Computed values

FeIn2Te4 [I-4] by r2SCAN+rVV10 -> mean Bader atomic volume of iron 16.7 Å^3, mean Bader atomic volume of indium 24.4 Å^3, mean Bader atomic volume of tellurium 42.1 Å^3
Se2Te3Y6Zn [C2/m] by r2SCAN+rVV10 -> bulk modulus 68 GPa
Cs3La3O8Pu [R-3m] by r2SCAN -> conduction-band effective mass parallel to the ab plane 8.8 m0, electron effective mass along c 9.1 m0
Ga2MgNi2 [P-3m1] by r2SCAN -> ρλ product along the least favorable axis 9.82 ×10⁻¹⁶ Ω m²
CrLiS2 [P-3m1] by r2SCAN -> 11 component of the elastic stiffness tensor in Voigt notation 155 GPa, 12 component of the elastic stiffness tensor in Voigt notation 39.9 GPa, 13 component of the elastic stiffness tensor in Voigt notation 25.7 GPa, 33 component of the elastic stiffness tensor in Voigt notation 111 GPa, 44 component of the elastic stiffness tensor in Voigt notation 33.3 GPa, 14 component of the elastic stiffness tensor in Voigt notation 6.5 GPa
In2OY6 [Fm-3m] by r2SCAN -> yttrium 4d occupation number per atom 2.0, band center ε_4d − EF of occupied Y states -1.57 eV, indium 5s occupation number per atom 1.1, band center ε_5s − EF of occupied In states -5.81 eV, indium 5p occupation number per atom 2.6, band center ε_5p − EF of occupied In states -1.82 eV
AlFePt2 [P4/mmm] by r2SCAN -> mean net atomic charge of Pt from Bader analysis -1.48 e, mean net atomic charge of Fe from Bader analysis 0.75 e, mean net atomic charge of Al from Bader analysis 2.21 e
In2Li3NiO6 [C2/m] by r2SCAN+U -> formation energy per atom -1.81 eV atom⁻¹
Te4Zr [P4/mcc] by r2SCAN+rVV10 -> reflectance trough wavelength 660 nm, R at the reflectance dip 37 %
RbK2GeF8 [P2/m] by r2SCAN -> germanium 4p occupation number per atom 0.7, normalized first moment of the occupied Ge 4p projected density of states about the VBM -3.60 eV, fluorine 2p occupation number per atom 5.6, normalized first moment of the occupied F 2p projected density of states about the VBM -1.38 eV
AgBa2Ir3Sn4 [P-4m2] by r2SCAN -> lightness (L*) 77, CIE a* 0.00, yellowness (b*) 9, C* value in CIELAB color space 9
BiSr4Te3 [Pm-3m] by r2SCAN+rVV10 -> absorption cross section per unit volume of a small sphere in water from 400 to 700 nm 2.9 μm²/μm³, absorption cross section per unit volume of a small sphere in water from 700 to 1350 nm 7.1 μm²/μm³
CaLaSi2 [Pmc2_1] by r2SCAN -> shear elastic modulus 43.9 GPa, elastic modulus 107 GPa, Poisson's ratio 0.22, calculated density 3.94 g/cm³, bulk modulus 64.4 GPa, universal anisotropic index 0.13
RhPtGa [Pnma] by r2SCAN -> density of electronic states at εF 0.51 per eV per atom
CsPbBrCl2 [P4/mbm] by r2SCAN+rVV10 shifted to the HSE06 gap -> long-wavelength refractive index 1.97, electronic part of the relative permittivity (εel) 3.88, refractive index n (λ = 589 nm) 2.08, birefringence in the long-wavelength limit 0.162, birefringence at 589 nm 0.256, direct absorption onset at α = 1 μm⁻¹ 2.66 eV
Zn2CrTa2O8 [C2/c] by r2SCAN+U -> cell volume per atom 11.4 Å^3/atom
Zr2Ni6Al [P-3m1] by r2SCAN -> real relative permittivity (n² − k²) at 633 nm -3.8, imaginary part of the relative permittivity at 633 nm 25
CaCdCs2P2 [P-4m2] by r2SCAN+rVV10 -> bulk modulus 28 GPa
Ba4O15Sn5Sr [P4/mmm] by r2SCAN -> oxygen 2p occupation number per atom 5.2, normalized first moment of the occupied O 2p projected density of states about the VBM -1.79 eV
Ga2GeS6Sn [Fdd2] by r2SCAN+rVV10 -> conduction-band effective mass along a 0.20 m0, electron effective mass along c 7.5 m0, me* along b 30 m0
BCTi2 [Cmcm] by r2SCAN -> real relative permittivity (n² − k²) at 633 nm 6.7, imaginary part of the relative permittivity at 633 nm 22
IrPd2Sc8 [C2/m] by r2SCAN -> 44 component of the elastic stiffness tensor in Voigt notation 32.6 GPa, 55 component of the elastic stiffness tensor in Voigt notation 25.6 GPa, 66 component of the elastic stiffness tensor in Voigt notation 26.8 GPa, 15 component of the elastic stiffness tensor in Voigt notation -4.3 GPa, 25 component of the elastic stiffness tensor in Voigt notation 1.5 GPa, 35 component of the elastic stiffness tensor in Voigt notation -0.6 GPa
Ba3Si2P4 [C2/c] by r2SCAN+rVV10 shifted to the HSE06 gap -> computed blueshift of the absorption onset from the bandgap 0.22 eV, direct absorption onset at α = 10 μm⁻¹ 1.96 eV, direct-transition absorption coefficient α(589 nm) 20 per μm, η_max of an ideal 0.5 μm thick solar cell (direct transitions only) 27.2 %
Cu6Ga5La3 [Immm] by r2SCAN -> unscreened Drude plasma energy 3.31 eV, lowest principal unscreened plasma frequency 2.97 eV, energy of the lowest-lying plasmon 13.40 eV, plasmonic figure of merit −ε′/ε″ at 633 nm 0.14, total solar absorptance of an opaque surface 40 %, VLT (10 nm film) 24 %